At the HSE06 hybrid DFT level, C₁₇H₁₆F₂O₂ (P-1, #2) shows a calculated band gap of 4.49 eV.